Gd2Ir3Al9 (Cmcm) by r2SCAN meta-GGA → electron occupation of the 3p subshell per aluminum atom 2.1, occupied Al 3p band center relative to the Fermi level -3.54 eV
Ga3PdLa (I4mm, tetragonal) by r2SCAN meta-GGA → electron occupation of the 4s subshell per gallium atom 1.1, occupied Ga 4s band center relative to the Fermi level -6.31 eV, electron occupation of the 4p subshell per gallium atom 2.0, occupied Ga 4p band center relative to the Fermi level -2.92 eV
In2Sc5Te2 (Cmce, orthorhombic) by r2SCAN meta-GGA → electron occupation of the 3d subshell per scandium atom 1.9, occupied Sc 3d band center relative to the Fermi level -1.77 eV, electron occupation of the 5s subshell per indium atom 1.2, occupied In 5s band center relative to the Fermi level -6.01 eV, electron occupation of the 5p subshell per indium atom 2.8, occupied In 5p band center relative to the Fermi level -2.04 eV
RbBrCl6 (C2/m, monoclinic) by r²SCAN+rVV10 → electron occupation of the 4p subshell per rubidium atom 6.0, centre of gravity of the occupied Rb 4p states with respect to the top of the valence band -9.02 eV, electron occupation of the 4p subshell per bromine atom 4.8, centre of gravity of the occupied Br 4p states with respect to the top of the valence band -2.49 eV, electron occupation of the 3p subshell per chlorine atom 5.1, centre of gravity of the occupied Cl 3p states with respect to the top of the valence band -2.23 eV
Bi2ZnSrK2 (Pmc2_1, orthorhombic) by r²SCAN+rVV10 → electron occupation of the 6p subshell per bismuth atom 4.7, occupied Bi 6p band center relative to the Fermi level -1.60 eV
Ga2IrTi3 (P4/mmm, tetragonal) by r2SCAN meta-GGA → electron occupation of the 4p subshell per gallium atom 2.5, occupied Ga 4p band center relative to the Fermi level -3.33 eV
SnIr4La2Sb3 (P-4m2, tetragonal) by r2SCAN meta-GGA → electron occupation of the 5s subshell per tin atom 1.3, occupied Sn 5s band center relative to the Fermi level -8.13 eV, electron occupation of the 5p subshell per tin atom 2.6, occupied Sn 5p band center relative to the Fermi level -3.73 eV, electron occupation of the 5s subshell per antimony atom 1.5, occupied Sb 5s band center relative to the Fermi level -10.62 eV
RbCoF4 (P-1) by r²SCAN+U → electron occupation of the 4p subshell per rubidium atom 6.0, centre of gravity of the occupied Rb 4p states with respect to the top of the valence band -7.18 eV, electron occupation of the 3d subshell per cobalt atom 6.6, centre of gravity of the occupied Co 3d states with respect to the top of the valence band -4.27 eV, electron occupation of the 2p subshell per fluorine atom 5.7, centre of gravity of the occupied F 2p states with respect to the top of the valence band -2.12 eV
CsBr2F (P4/mmm, tetragonal) by r²SCAN+rVV10 → electron occupation of the 5p subshell per cesium atom 6.0, centre of gravity of the occupied Cs 5p states with respect to the top of the valence band -6.45 eV, electron occupation of the 4p subshell per bromine atom 5.0, centre of gravity of the occupied Br 4p states with respect to the top of the valence band -1.89 eV, electron occupation of the 2p subshell per fluorine atom 5.7, centre of gravity of the occupied F 2p states with respect to the top of the valence band -2.16 eV
BaCaTe2 (R-3m) by r²SCAN+rVV10 → electron occupation of the 5p subshell per barium atom 6.0, centre of gravity of the occupied Ba 5p states with respect to the top of the valence band -12.77 eV, electron occupation of the 5s subshell per tellurium atom 1.8, centre of gravity of the occupied Te 5s states with respect to the top of the valence band -9.70 eV, electron occupation of the 5p subshell per tellurium atom 5.4, centre of gravity of the occupied Te 5p states with respect to the top of the valence band -1.34 eV
MnAg4Y3S8 (C2/m, monoclinic) by r2SCAN meta-GGA → electron occupation of the 4d subshell per silver atom 9.8, centre of gravity of the occupied Ag 4d states with respect to the top of the valence band -3.09 eV, electron occupation of the 4d subshell per yttrium atom 1.8, electron occupation of the 3d subshell per manganese atom 5.2, centre of gravity of the occupied Mn 3d states with respect to the top of the valence band -3.43 eV, electron occupation of the 3p subshell per sulfur atom 4.9
C13H23ClO (P2_1, monoclinic) by r²SCAN+rVV10 → electron occupation of the 2p subshell per carbon atom 3.0, centre of gravity of the occupied C 2p states with respect to the top of the valence band -3.98 eV, electron occupation of the 1s subshell per hydrogen atom 0.7, centre of gravity of the occupied H 1s states with respect to the top of the valence band -4.56 eV, electron occupation of the 2p subshell per oxygen atom 4.8, centre of gravity of the occupied O 2p states with respect to the top of the valence band -3.04 eV
GdSeI (Pmmn, orthorhombic) by r²SCAN+rVV10 → electron occupation of the 5d subshell per gadolinium atom 1.8, electron occupation of the 4f subshell per gadolinium atom 7.1, centre of gravity of the occupied Gd 4f states with respect to the top of the valence band -4.40 eV, electron occupation of the 4p subshell per selenium atom 4.6, centre of gravity of the occupied Se 4p states with respect to the top of the valence band -1.61 eV, electron occupation of the 5p subshell per iodine atom 5.3
NH4Mg(HSO4)(SO4)·2H2O (P-1, triclinic) by r²SCAN+rVV10 → electron occupation of the 2p subshell per oxygen atom 5.0, centre of gravity of the occupied O 2p states with respect to the top of the valence band -2.99 eV
MoBaF5 (P2_12_12_1, orthorhombic) by r²SCAN+U → electron occupation of the 5p subshell per barium atom 6.0, centre of gravity of the occupied Ba 5p states with respect to the top of the valence band -11.51 eV, electron occupation of the 4d subshell per molybdenum atom 3.9, centre of gravity of the occupied Mo 4d states with respect to the top of the valence band -2.67 eV, electron occupation of the 2p subshell per fluorine atom 5.7, centre of gravity of the occupied F 2p states with respect to the top of the valence band -4.40 eV
InPd2Ti2 (P4/mbm, tetragonal) by r2SCAN meta-GGA → electron occupation of the 3d subshell per titanium atom 2.8, occupied Ti 3d band center relative to the Fermi level -2.05 eV, electron occupation of the 4d subshell per palladium atom 9.2, occupied Pd 4d band center relative to the Fermi level -4.08 eV, electron occupation of the 5s subshell per indium atom 1.2, occupied In 5s band center relative to the Fermi level -6.12 eV
YMgNi2Ge2 (P-3m1) by r2SCAN meta-GGA → electron occupation of the 4p subshell per germanium atom 3.5, occupied Ge 4p band center relative to the Fermi level -3.25 eV
PtZr (Pnma, orthorhombic) by r2SCAN meta-GGA → electron occupation of the 4d subshell per zirconium atom 3.0, occupied Zr 4d band center relative to the Fermi level -2.75 eV, electron occupation of the 5d subshell per platinum atom 8.8, occupied Pt 5d band center relative to the Fermi level -4.10 eV
Pd7Mg3Si4 (C2/m, monoclinic) by r2SCAN meta-GGA → electron occupation of the 4d subshell per palladium atom 9.4, occupied Pd 4d band center relative to the Fermi level -3.97 eV, electron occupation of the 3p subshell per silicon atom 3.1, occupied Si 3p band center relative to the Fermi level -4.06 eV
LaHf2CuP4 (Cmcm) by r2SCAN meta-GGA → electron occupation of the 5d subshell per lanthanum atom 2.0, electron occupation of the 4f subshell per lanthanum atom 0.2, occupied La 4f band center relative to the Fermi level -1.87 eV, electron occupation of the 5d subshell per hafnium atom 2.9, electron occupation of the 3d subshell per copper atom 9.7, occupied Cu 3d band center relative to the Fermi level -3.73 eV
LaBC (P2_12_12_1, orthorhombic) by r2SCAN meta-GGA → electron occupation of the 5d subshell per lanthanum atom 1.8, occupied La 5d band center relative to the Fermi level -2.98 eV, electron occupation of the 4f subshell per lanthanum atom 0.2, occupied La 4f band center relative to the Fermi level -2.20 eV, electron occupation of the 2p subshell per boron atom 2.3, electron occupation of the 2p subshell per carbon atom 3.3
Ta4S9Br8 (I4mm, tetragonal) by r²SCAN+rVV10 → electron occupation of the 5d subshell per tantalum atom 3.7, electron occupation of the 3p subshell per sulfur atom 4.2, electron occupation of the 4p subshell per bromine atom 5.3, centre of gravity of the occupied Br 4p states with respect to the top of the valence band -2.33 eV
W2ZnCuSr4O12 (P4/m, tetragonal) by r²SCAN+U → electron occupation of the 3d subshell per copper atom 9.1, centre of gravity of the occupied Cu 3d states with respect to the top of the valence band -3.64 eV, electron occupation of the 3d subshell per zinc atom 9.9, centre of gravity of the occupied Zn 3d states with respect to the top of the valence band -4.43 eV, electron occupation of the 5d subshell per tungsten atom 3.0, centre of gravity of the occupied W 5d states with respect to the top of the valence band -4.68 eV
Pt2Ni5Fe (I4/mmm, tetragonal) by r2SCAN meta-GGA → electron occupation of the 3d subshell per iron atom 6.6, occupied Fe 3d band center relative to the Fermi level -3.61 eV, electron occupation of the 3d subshell per nickel atom 8.8, occupied Ni 3d band center relative to the Fermi level -2.20 eV, electron occupation of the 5d subshell per platinum atom 9.0, occupied Pt 5d band center relative to the Fermi level -3.70 eV
Cu19Ge16 (P1, triclinic) by r2SCAN meta-GGA → electron occupation of the 3d subshell per copper atom 9.7, occupied Cu 3d band center relative to the Fermi level -3.78 eV, electron occupation of the 4s subshell per germanium atom 1.7, occupied Ge 4s band center relative to the Fermi level -8.49 eV, electron occupation of the 4p subshell per germanium atom 2.9, occupied Ge 4p band center relative to the Fermi level -3.67 eV
LaNi4P2 (P42/mnm) by r2SCAN meta-GGA → electron occupation of the 5d subshell per lanthanum atom 2.6, electron occupation of the 4f subshell per lanthanum atom 0.3, occupied La 4f band center relative to the Fermi level -2.38 eV, electron occupation of the 3d subshell per nickel atom 8.9, occupied Ni 3d band center relative to the Fermi level -1.96 eV, electron occupation of the 3p subshell per phosphorus atom 3.8
AcRbGeO4 (P2_1/m, monoclinic) by r2SCAN meta-GGA → electron occupation of the 4p subshell per rubidium atom 5.9, centre of gravity of the occupied Rb 4p states with respect to the top of the valence band -9.09 eV, electron occupation of the 6d subshell per actinium atom 1.1, centre of gravity of the occupied Ac 6d states with respect to the top of the valence band -2.00 eV, electron occupation of the 5f subshell per actinium atom 0.4, centre of gravity of the occupied Ac 5f states with respect to the top of the valence band -1.71 eV
ReTe2 (rhenium ditelluride) (P-1, triclinic) by r²SCAN+rVV10 → electron occupation of the 5d subshell per rhenium atom 6.1, centre of gravity of the occupied Re 5d states with respect to the top of the valence band -2.89 eV, electron occupation of the 5s subshell per tellurium atom 1.8, centre of gravity of the occupied Te 5s states with respect to the top of the valence band -11.72 eV, electron occupation of the 5p subshell per tellurium atom 4.1, centre of gravity of the occupied Te 5p states with respect to the top of the valence band -3.58 eV
Pb8MnFe2F24 (P21/c) by r²SCAN+U → electron occupation of the 6s subshell per lead atom 1.9, centre of gravity of the occupied Pb 6s states with respect to the top of the valence band -5.84 eV, electron occupation of the 6p subshell per lead atom 0.7, centre of gravity of the occupied Pb 6p states with respect to the top of the valence band -4.77 eV, electron occupation of the 3d subshell per manganese atom 5.1, centre of gravity of the occupied Mn 3d states with respect to the top of the valence band -1.80 eV
RuGd2NaO6 (P2_1/c, monoclinic) by r2SCAN meta-GGA → electron occupation of the 2p subshell per oxygen atom 4.9, centre of gravity of the occupied O 2p states with respect to the top of the valence band -2.59 eV
AlNi2 (Pnma, orthorhombic) by r2SCAN meta-GGA → electron occupation of the 3d subshell per nickel atom 8.9, occupied Ni 3d band center relative to the Fermi level -2.01 eV, electron occupation of the 3p subshell per aluminum atom 2.4, occupied Al 3p band center relative to the Fermi level -4.26 eV
C7H5Cl2NS (P2_1/c, monoclinic) by r²SCAN+rVV10 → electron occupation of the 3p subshell per sulfur atom 4.3, centre of gravity of the occupied S 3p states with respect to the top of the valence band -1.41 eV, electron occupation of the 3p subshell per chlorine atom 5.0, centre of gravity of the occupied Cl 3p states with respect to the top of the valence band -3.53 eV